Relaxed structures from a DFT study of SiCl4 adsorbed on Ni-terminated δ-Ni2Si(100) (axes b < a < c) precovered with 5.7 Cl per nm²

They can include metastable forms and reference structures, such as a clean host or a free molecule. Learned potentials proposed many of the starting structures, and made any amorphous part.

A slab (Cl10Ni48Si25), relaxed in rev-vdW-DF2 with the first 32 atoms held:
83
Lattice="10.2355 0 0 -0.551 10.2207 0 0 0 25" pbc="T T F"
Ni 0.311 1.679 6
Ni 7.85 4.234 6
Ni 5.154 6.789 6
Ni 2.457 9.344 6
Ni 4.737 0.949 6.646
Ni 2.041 3.504 6.646
Ni 9.58 6.059 6.646
Ni 6.883 8.614 6.646
Si 9.008 0.055 6.872
Si 6.311 2.61 6.872
Si 3.615 5.165 6.872
Si 0.918 7.72 6.872
Si 2.542 1.332 7.232
Si -0.155 3.887 7.232
Si 7.384 6.443 7.232
Si 4.687 8.998 7.232
Ni 8.507 2.226 7.459
Ni 5.81 4.782 7.459
Ni 3.114 7.337 7.459
Ni 0.417 9.892 7.459
Ni 6.777 0.401 8.104
Ni 4.081 2.956 8.104
Ni 1.384 5.511 8.104
Ni 8.923 8.067 8.104
Ni 0.762 2.154 8.508
Ni 8.3 4.709 8.508
Ni 5.604 7.264 8.508
Ni 2.907 9.819 8.508
Ni 9.268 0.329 9.154
Ni 6.571 2.884 9.154
Ni 3.874 5.439 9.154
Ni 1.178 7.994 9.154
Si 4.983 1.212 9.296
Si 2.292 3.773 9.3
Si 9.834 6.326 9.313
Si 7.133 8.873 9.289
Si 8.763 2.496 9.76
Si 6.051 5.033 9.786
Si 3.353 7.59 9.779
Si 0.655 10.144 9.787
Ni 2.783 1.591 9.9
Ni 0.092 4.148 9.915
Ni 7.629 6.696 9.903
Ni 4.93 9.254 9.912
Ni 7.214 0.865 10.526
Ni 4.5 3.415 10.566
Ni 1.801 5.959 10.564
Ni 9.364 8.5 10.566
Ni 5.218 6.832 11.028
Ni 2.498 9.413 11.023
Ni 0.311 1.701 11.075
Ni 7.867 4.226 11.076
Ni 2.041 3.437 11.535
Ni 6.889 8.602 11.542
Ni 4.715 0.953 11.553
Ni 9.501 6.047 11.555
Si 8.979 0.039 11.908
Si 6.293 2.574 11.925
Si 3.54 5.12 11.987
Si 0.864 7.629 12.019
Si -0.156 3.885 12.237
Si 2.519 1.282 12.274
Si 7.32 6.428 12.274
Ni 3.094 7.322 12.251
Si 4.73 9.046 12.275
Ni 0.396 9.842 12.348
Ni 5.764 4.755 12.361
Ni 8.511 2.227 12.493
Ni 6.812 0.443 12.921
Ni 1.36 5.482 12.911
Ni 4.109 2.979 13.031
Ni 8.93 8.109 13.029
Cl 3.971 8.265 14.211
Cl 7.623 6.908 14.448
Cl 2.86 1.717 14.455
Cl 5.288 4.277 14.527
Cl 0.007 9.291 14.511
Cl 7.867 1.454 14.563
Cl 1.882 5.567 15.154
Cl 9.265 4.02 15.974
Si 0.513 5.183 16.693
Cl -0.192 6.954 17.375
Cl 1.565 4.224 18.139

A slab (Cl10Ni48Si25), relaxed in rev-vdW-DF2 with the first 32 atoms held:
83
Lattice="10.2355 0 0 -0.551 10.2207 0 0 0 25" pbc="T T F"
Ni 0.311 1.679 6
Ni 7.85 4.234 6
Ni 5.154 6.789 6
Ni 2.457 9.344 6
Ni 4.737 0.949 6.646
Ni 2.041 3.504 6.646
Ni 9.58 6.059 6.646
Ni 6.883 8.614 6.646
Si 9.008 0.055 6.872
Si 6.311 2.61 6.872
Si 3.615 5.165 6.872
Si 0.918 7.72 6.872
Si 2.542 1.332 7.232
Si -0.155 3.887 7.232
Si 7.384 6.443 7.232
Si 4.687 8.998 7.232
Ni 8.507 2.226 7.459
Ni 5.81 4.782 7.459
Ni 3.114 7.337 7.459
Ni 0.417 9.892 7.459
Ni 6.777 0.401 8.104
Ni 4.081 2.956 8.104
Ni 1.384 5.511 8.104
Ni 8.923 8.067 8.104
Ni 0.762 2.154 8.508
Ni 8.3 4.709 8.508
Ni 5.604 7.264 8.508
Ni 2.907 9.819 8.508
Ni 9.268 0.329 9.154
Ni 6.571 2.884 9.154
Ni 3.874 5.439 9.154
Ni 1.178 7.994 9.154
Si 4.983 1.215 9.287
Si 2.29 3.768 9.298
Si 9.83 6.323 9.303
Si 7.136 8.874 9.285
Si 8.752 2.486 9.771
Si 6.051 5.039 9.776
Si 3.359 7.596 9.758
Si 0.661 10.145 9.777
Ni 2.785 1.591 9.903
Ni 0.079 4.135 9.908
Ni 7.629 6.699 9.904
Ni 4.937 9.261 9.899
Ni 1.77 5.921 10.519
Ni 7.214 0.863 10.569
Ni 4.502 3.428 10.569
Ni 9.374 8.509 10.568
Ni 0.318 1.69 11.064
Ni 7.859 4.238 11.066
Ni 5.235 6.823 11.069
Ni 2.487 9.428 11.067
Ni 4.735 0.949 11.528
Ni 2.033 3.442 11.536
Ni 9.514 6.045 11.544
Ni 6.882 8.616 11.525
Si 8.978 0.032 11.919
Si 6.289 2.578 11.924
Si 3.549 5.121 11.978
Si 0.873 7.648 11.992
Ni 3.094 7.318 12.121
Si -0.155 3.888 12.236
Si 4.668 8.98 12.245
Si 2.519 1.293 12.267
Si 7.339 6.422 12.266
Ni 5.772 4.749 12.391
Ni 0.387 9.852 12.385
Ni 8.502 2.22 12.464
Ni 1.385 5.512 12.885
Ni 6.79 0.422 13.013
Ni 4.107 2.975 13.026
Ni 8.933 8.101 13.025
Cl 2.867 1.708 14.448
Cl 7.681 6.845 14.444
Cl 4.965 9.317 14.424
Cl 5.295 4.236 14.544
Cl -0.056 9.315 14.537
Cl 7.981 1.611 14.559
Cl 1.953 5.906 15.093
Cl 9.642 3.946 16.001
Si 0.758 5.275 16.696
Cl -0.143 6.909 17.485
Cl 2.012 4.419 18.041

A slab (Cl10Ni48Si25), relaxed in rev-vdW-DF2 with the first 32 atoms held:
83
Lattice="10.2355 0 0 -0.551 10.2207 0 0 0 25" pbc="T T F"
Ni 0.311 1.679 6
Ni 7.85 4.234 6
Ni 5.154 6.789 6
Ni 2.457 9.344 6
Ni 4.737 0.949 6.646
Ni 2.041 3.504 6.646
Ni 9.58 6.059 6.646
Ni 6.883 8.614 6.646
Si 9.008 0.055 6.872
Si 6.311 2.61 6.872
Si 3.615 5.165 6.872
Si 0.918 7.72 6.872
Si 2.542 1.332 7.232
Si -0.155 3.887 7.232
Si 7.384 6.443 7.232
Si 4.687 8.998 7.232
Ni 8.507 2.226 7.459
Ni 5.81 4.782 7.459
Ni 3.114 7.337 7.459
Ni 0.417 9.892 7.459
Ni 6.777 0.401 8.104
Ni 4.081 2.956 8.104
Ni 1.384 5.511 8.104
Ni 8.923 8.067 8.104
Ni 0.762 2.154 8.508
Ni 8.3 4.709 8.508
Ni 5.604 7.264 8.508
Ni 2.907 9.819 8.508
Ni 9.268 0.329 9.154
Ni 6.571 2.884 9.154
Ni 3.874 5.439 9.154
Ni 1.178 7.994 9.154
Si 4.993 1.208 9.296
Si 2.291 3.768 9.285
Si 9.825 6.329 9.296
Si 7.131 8.876 9.306
Si 8.747 2.478 9.768
Si 6.05 5.033 9.768
Si 3.352 7.59 9.767
Si 0.655 10.145 9.769
Ni 2.786 1.591 9.891
Ni 0.09 4.145 9.891
Ni 7.621 6.689 9.908
Ni 4.921 9.248 9.909
Ni 7.201 0.803 10.536
Ni 9.302 8.511 10.537
Ni 4.536 3.393 10.577
Ni 1.797 5.989 10.577
Ni 0.389 1.76 11.066
Ni 7.854 4.294 11.078
Ni 5.153 6.789 11.077
Ni 2.516 9.351 11.079
Ni 4.7 0.941 11.53
Ni 2.046 3.51 11.524
Ni 9.573 6.022 11.529
Ni 6.834 8.561 11.538
Si 3.581 5.13 11.916
Si 6.278 2.55 11.994
Si 0.861 7.684 11.989
Si 8.387 10.202 12.075
Si 2.517 1.316 12.247
Ni 8.491 2.188 12.159
Si -0.171 3.862 12.247
Ni 0.38 9.874 12.162
Si 7.336 6.384 12.251
Si 4.632 8.948 12.254
Ni 5.766 4.74 12.432
Ni 3.075 7.291 12.436
Ni 6.763 0.404 12.902
Ni 8.928 8.053 12.906
Ni 4.09 2.978 13.037
Ni 1.403 5.524 13.038
Cl 2.832 1.664 14.43
Cl 0.154 4.202 14.429
Cl 7.819 6.87 14.433
Cl 5.093 9.465 14.438
Cl 5.311 4.191 14.568
Cl 2.562 6.795 14.571
Cl 8.306 1.576 15.604
Cl -0.056 9.475 15.585
Si 9.367 0.248 16.741
Cl 7.534 9.124 17.562
Cl 0.124 1.271 18.189

A slab (Cl10Ni48Si25), relaxed in rev-vdW-DF2 with the first 32 atoms held:
83
Lattice="10.2355 0 0 -0.551 10.2207 0 0 0 25" pbc="T T F"
Ni 0.311 1.679 6
Ni 7.85 4.234 6
Ni 5.154 6.789 6
Ni 2.457 9.344 6
Ni 4.737 0.949 6.646
Ni 2.041 3.504 6.646
Ni 9.58 6.059 6.646
Ni 6.883 8.614 6.646
Si 9.008 0.055 6.872
Si 6.311 2.61 6.872
Si 3.615 5.165 6.872
Si 0.918 7.72 6.872
Si 2.542 1.332 7.232
Si -0.155 3.887 7.232
Si 7.384 6.443 7.232
Si 4.687 8.998 7.232
Ni 8.507 2.226 7.459
Ni 5.81 4.782 7.459
Ni 3.114 7.337 7.459
Ni 0.417 9.892 7.459
Ni 6.777 0.401 8.104
Ni 4.081 2.956 8.104
Ni 1.384 5.511 8.104
Ni 8.923 8.067 8.104
Ni 0.762 2.154 8.508
Ni 8.3 4.709 8.508
Ni 5.604 7.264 8.508
Ni 2.907 9.819 8.508
Ni 9.268 0.329 9.154
Ni 6.571 2.884 9.154
Ni 3.874 5.439 9.154
Ni 1.178 7.994 9.154
Si 4.986 1.22 9.291
Si 2.293 3.766 9.288
Si 9.827 6.325 9.288
Si 7.141 8.877 9.289
Si 8.745 2.478 9.774
Si 6.058 5.025 9.777
Si 3.36 7.596 9.771
Si 0.647 10.153 9.777
Ni 2.779 1.591 9.899
Ni 0.091 4.147 9.901
Ni 7.63 6.694 9.899
Ni 4.93 9.253 9.868
Ni 7.166 0.811 10.541
Ni 4.536 3.392 10.574
Ni 1.821 5.972 10.562
Ni 9.333 8.545 10.574
Ni 0.374 1.713 11.081
Ni 7.881 4.298 11.08
Ni 5.163 6.782 11.058
Ni 2.451 9.353 11.057
Ni 4.657 0.936 11.521
Ni 2.032 3.505 11.529
Ni 9.58 6.052 11.529
Ni 6.875 8.535 11.519
Si 3.586 5.137 11.918
Si 0.892 7.69 11.914
Si 6.256 2.513 12.045
Si 8.364 10.216 12.047
Si 4.663 8.971 12.141
Ni 8.473 2.192 12.179
Si -0.175 3.868 12.249
Si 2.486 1.309 12.262
Si 7.36 6.388 12.262
Ni 5.778 4.728 12.39
Ni 3.108 7.332 12.448
Ni 0.366 9.857 12.39
Ni 6.723 0.345 12.882
Ni 4.076 2.985 13.029
Ni 1.431 5.564 13.014
Ni 8.946 8.068 13.028
Cl 2.847 1.699 14.445
Cl 0.201 4.284 14.425
Cl 7.715 6.784 14.445
Cl 5.325 4.181 14.548
Cl -0.117 9.34 14.546
Cl 2.633 6.814 14.56
Cl 5.656 10.078 15.081
Cl 8.544 2.114 15.825
Si 7.258 0.788 16.638
Cl 7.682 9.556 17.658
Cl 5.887 1.71 17.811

A slab (Cl10Ni48Si25), relaxed in rev-vdW-DF2 with the first 32 atoms held:
83
Lattice="10.2355 0 0 -0.551 10.2207 0 0 0 25" pbc="T T F"
Ni 0.311 1.679 6
Ni 7.85 4.234 6
Ni 5.154 6.789 6
Ni 2.457 9.344 6
Ni 4.737 0.949 6.646
Ni 2.041 3.504 6.646
Ni 9.58 6.059 6.646
Ni 6.883 8.614 6.646
Si 9.008 0.055 6.872
Si 6.311 2.61 6.872
Si 3.615 5.165 6.872
Si 0.918 7.72 6.872
Si 2.542 1.332 7.232
Si -0.155 3.887 7.232
Si 7.384 6.443 7.232
Si 4.687 8.998 7.232
Ni 8.507 2.226 7.459
Ni 5.81 4.782 7.459
Ni 3.114 7.337 7.459
Ni 0.417 9.892 7.459
Ni 6.777 0.401 8.104
Ni 4.081 2.956 8.104
Ni 1.384 5.511 8.104
Ni 8.923 8.067 8.104
Ni 0.762 2.154 8.508
Ni 8.3 4.709 8.508
Ni 5.604 7.264 8.508
Ni 2.907 9.819 8.508
Ni 9.268 0.329 9.154
Ni 6.571 2.884 9.154
Ni 3.874 5.439 9.154
Ni 1.178 7.994 9.154
Si 2.295 3.77 9.344
Si 9.832 6.325 9.325
Si 7.135 8.883 9.344
Si 4.993 1.218 9.353
Si 8.736 2.463 9.788
Si 6.035 5.023 9.788
Si 3.346 7.582 9.785
Si 0.649 10.138 9.785
Ni 2.785 1.588 9.931
Ni 0.082 4.137 9.916
Ni 7.62 6.692 9.916
Ni 4.929 9.254 9.931
Ni 7.191 0.837 10.598
Ni 4.493 3.393 10.598
Ni 1.806 5.944 10.573
Ni 9.332 8.511 10.573
Ni 0.37 1.741 10.988
Ni 7.89 4.277 10.988
Ni 5.212 6.851 10.988
Ni 2.52 9.411 10.989
Ni 4.705 0.915 11.614
Ni 2.001 3.458 11.601
Ni 9.521 5.997 11.566
Ni 6.839 8.573 11.601
Si 0.855 7.654 12.03
Si 6.243 2.538 12.11
Si 3.532 5.093 12.105
Si 8.389 10.19 12.106
Ni 8.485 2.192 12.237
Ni 5.777 4.758 12.236
Ni 3.089 7.308 12.23
Ni 0.389 9.866 12.23
Si 2.567 1.352 12.333
Si -0.14 3.903 12.315
Si 7.399 6.459 12.315
Si 4.705 9.024 12.333
Ni 1.355 5.544 12.929
Ni 8.956 8.04 12.929
Ni 6.801 0.408 13.017
Ni 4.086 2.981 13.017
Cl 1.755 0.476 14.207
Cl 9.303 3.034 14.209
Cl 6.573 5.62 14.209
Cl 3.875 8.166 14.207
Cl 6.952 0.295 15.126
Cl 3.962 3.128 15.126
Cl 1.401 5.695 15.233
Cl 9.102 8.096 15.233
Si -0.088 6.66 16.325
Cl 8.846 5.286 17.024
Cl 0.85 7.651 17.82

A slab (Cl10Ni48Si25), relaxed in rev-vdW-DF2 with the first 32 atoms held:
83
Lattice="10.2355 0 0 -0.551 10.2207 0 0 0 25" pbc="T T F"
Ni 0.311 1.679 6
Ni 7.85 4.234 6
Ni 5.154 6.789 6
Ni 2.457 9.344 6
Ni 4.737 0.949 6.646
Ni 2.041 3.504 6.646
Ni 9.58 6.059 6.646
Ni 6.883 8.614 6.646
Si 9.008 0.055 6.872
Si 6.311 2.61 6.872
Si 3.615 5.165 6.872
Si 0.918 7.72 6.872
Si 2.542 1.332 7.232
Si -0.155 3.887 7.232
Si 7.384 6.443 7.232
Si 4.687 8.998 7.232
Ni 8.507 2.226 7.459
Ni 5.81 4.782 7.459
Ni 3.114 7.337 7.459
Ni 0.417 9.892 7.459
Ni 6.777 0.401 8.104
Ni 4.081 2.956 8.104
Ni 1.384 5.511 8.104
Ni 8.923 8.067 8.104
Ni 0.762 2.154 8.508
Ni 8.3 4.709 8.508
Ni 5.604 7.264 8.508
Ni 2.907 9.819 8.508
Ni 9.268 0.329 9.154
Ni 6.571 2.884 9.154
Ni 3.874 5.439 9.154
Ni 1.178 7.994 9.154
Si 4.993 1.218 9.324
Si 2.297 3.766 9.306
Si 9.828 6.322 9.31
Si 7.131 8.885 9.312
Si 8.741 2.475 9.789
Si 6.046 5.03 9.788
Si 3.357 7.6 9.769
Si 0.666 10.148 9.771
Ni 2.789 1.594 9.911
Ni 0.084 4.139 9.9
Ni 7.622 6.696 9.904
Ni 4.936 9.259 9.915
Ni 1.823 5.947 10.538
Ni 9.333 8.529 10.54
Ni 7.185 0.877 10.583
Ni 4.536 3.387 10.579
Ni 0.357 1.692 11.041
Ni 7.921 4.31 10.992
Ni 5.166 6.836 11.04
Ni 2.468 9.352 11.088
Ni 4.692 0.903 11.555
Ni 2.001 3.483 11.551
Ni 9.568 6.049 11.579
Ni 6.862 8.575 11.56
Si 0.882 7.68 11.921
Si 8.939 0.018 11.995
Si 3.583 5.097 11.979
Si 6.228 2.524 12.131
Si 2.479 1.294 12.258
Ni 8.463 2.214 12.272
Si -0.139 3.931 12.275
Ni 5.799 4.739 12.273
Si 7.423 6.463 12.285
Si 4.651 8.939 12.266
Ni 3.089 7.293 12.387
Ni 0.375 9.863 12.383
Ni 6.769 0.367 12.948
Ni 4.039 2.95 12.939
Ni 1.414 5.536 12.964
Ni 8.944 8.1 12.967
Cl 9.378 3.113 14.213
Cl 6.645 5.7 14.222
Cl 2.907 1.788 14.46
Cl 2.541 6.628 14.527
Cl -0.184 9.218 14.526
Cl 5.094 9.428 14.471
Cl 5.845 2.758 16.156
Cl 8.388 0.706 16.725
Si 7.319 2.266 17.478
Cl 8.541 3.871 17.753
Cl 6.479 1.732 19.252

A slab (Cl6Ni48Si24), relaxed in rev-vdW-DF2 with the first 32 atoms held:
78
Lattice="10.2355 0 0 -0.551 10.2207 0 0 0 25" pbc="T T F"
Ni 0.311 1.679 6
Ni 7.85 4.234 6
Ni 5.154 6.789 6
Ni 2.457 9.344 6
Ni 4.737 0.949 6.646
Ni 2.041 3.504 6.646
Ni 9.58 6.059 6.646
Ni 6.883 8.614 6.646
Si 9.008 0.055 6.872
Si 6.311 2.61 6.872
Si 3.615 5.165 6.872
Si 0.918 7.72 6.872
Si 2.542 1.332 7.232
Si -0.155 3.887 7.232
Si 7.384 6.443 7.232
Si 4.687 8.998 7.232
Ni 8.507 2.226 7.459
Ni 5.81 4.782 7.459
Ni 3.114 7.337 7.459
Ni 0.417 9.892 7.459
Ni 6.777 0.401 8.104
Ni 4.081 2.956 8.104
Ni 1.384 5.511 8.104
Ni 8.923 8.067 8.104
Ni 0.762 2.154 8.508
Ni 8.3 4.709 8.508
Ni 5.604 7.264 8.508
Ni 2.907 9.819 8.508
Ni 9.268 0.329 9.154
Ni 6.571 2.884 9.154
Ni 3.874 5.439 9.154
Ni 1.178 7.994 9.154
Si 4.989 1.214 9.309
Si 2.295 3.764 9.286
Si 9.825 6.327 9.286
Si 7.134 8.88 9.309
Si 8.752 2.485 9.764
Si 6.055 5.029 9.782
Si 3.36 7.597 9.767
Si 0.651 10.15 9.782
Ni 2.783 1.589 9.905
Ni 0.094 4.15 9.899
Ni 7.627 6.698 9.905
Ni 4.925 9.249 9.91
Ni 7.181 0.828 10.497
Ni 4.538 3.391 10.573
Ni 1.821 5.973 10.566
Ni 9.332 8.546 10.573
Ni 0.378 1.714 11.075
Ni 7.881 4.303 11.075
Ni 5.154 6.797 11.057
Ni 2.465 9.345 11.057
Ni 4.657 0.936 11.547
Ni 2.032 3.506 11.525
Ni 9.582 6.05 11.525
Ni 6.875 8.534 11.547
Si 3.58 5.139 11.917
Si 0.893 7.684 11.917
Si 6.256 2.523 12.049
Si 8.373 10.217 12.048
Ni 8.472 2.191 12.155
Si -0.179 3.862 12.248
Si 4.672 8.981 12.229
Si 2.486 1.313 12.272
Si 7.368 6.386 12.271
Ni 5.775 4.74 12.377
Ni 0.378 9.855 12.377
Ni 3.103 7.326 12.462
Ni 6.743 0.365 12.813
Ni 4.077 2.996 13.029
Ni 1.411 5.541 13.021
Ni 8.961 8.067 13.029
Cl 2.831 1.722 14.44
Cl 0.149 4.207 14.415
Cl 7.757 6.752 14.44
Cl 5.3 4.232 14.528
Cl -0.107 9.354 14.528
Cl 2.59 6.786 14.56
